| crystal | space group | case | theory | remark | result |
|---|---|---|---|---|---|
| alpha-Al2O3 | R-3c | interstitial Ru, charge +3, spin 1/2, about C1 symmetry, nucleus: Al with 6 O at 1.85 to 1.99 Å, 3.37 Å from the atom with the most spin, the higher in isotropic coupling's size of 2 such | HSE06 hybrid DFT | - | site spin magnetisation (Voronoi-cell integration) 0.004 electrons; site-projected net spin of s character (PAW sphere) 0.001 electrons; Np↑ − Np↓ in the atom's PAW sphere 0.002 electrons; integrated d spin density inside the atomic PAW sphere 0.001 electrons |
| Ir(hfac)(CO)2(ads) → Ir(CF3C(O)CC(CF3)O)(CO)2(ads) + H(ads) on Ir(111) bearing 11.2 Al atoms per square nanometre | - | 1.61 nm² cell, hfac: hexafluoroacetylacetonate | optB88-vdW//rev-vdW-DF2 | the same calculation in rev-vdW-DF2 missed its lab check on clean surfaces' barriers; the surface itself rearranges; the layer rearranges into a higher form than its reference, and a lower one may exist; the search may have missed a lower arrangement of the layer; only an estimate, as no saddle converged; further bonds break past the saddle | apparent activation energy relative to the gas-phase reactant -3.61 eV |